Computed values

| Compound | Space group | Functional | Result | expt. |
|---|---|---|---|---|
| MnZnS₂ | No. 115 | r2SCAN meta-GGA | density 3.75 g/cm³; decomposition energy (negative if stable) 5 meV atom⁻¹; cohesion energy 3.70 eV/atom | - |
| wurtzite-stannite CdCu₂GeS₄ | - | DFT (PBE) | density 4.48 g/cm³; decomposition energy (negative if stable) 1 meV atom⁻¹; cohesion energy 3.39 eV/atom | density 4.6 g/cm³ (orthorhombic, from X-ray cell) |
| K3As | P63/mmc | r²SCAN+rVV10 | density 2.19 g/cm³; decomposition energy (negative if stable) -95 meV atom⁻¹; cohesion energy 1.93 eV/atom | density 2.14 g/cm³ |
| Au₂BaKSb₂ | No. 164 | r²SCAN+rVV10 | density 7.25 g/cm³; decomposition energy (negative if stable) 9 meV atom⁻¹; cohesion energy 3.47 eV/atom; DOS at E_F 0.24 per eV per atom | - |
| PtUGe | No. 62 | r2SCAN meta-GGA | density 13.94 g/cm³; decomposition energy (negative if stable) -97 meV atom⁻¹; cohesion energy 5.87 eV/atom; DOS at E_F 0.56 per eV per atom | - |
| θ-TaN | P-6m2 | DFT (PBE) | density 14.82 g/cm³; decomposition energy (negative if stable) -59 meV atom⁻¹; cohesion energy 7.84 eV/atom; DOS at E_F 0.03 per eV per atom | TaN (hexagonal, P-62m): cohesive energy 7.8 eV per atom (atomization enthalpy at 298 K, thermochemical cycle); TaN (phase not stated): density 14.1 g/cm³ (X-ray density) |
| V₄CaO₉ | No. 85 | r²SCAN+U | density 3.73 g/cm³; decomposition energy (negative if stable) 6 meV atom⁻¹ | - |
| CdCu₂I₄ | No. 121 | r²SCAN+rVV10 | density 5.53 g/cm³; decomposition energy (negative if stable) 29 meV atom⁻¹; cohesion energy 2.59 eV/atom | - |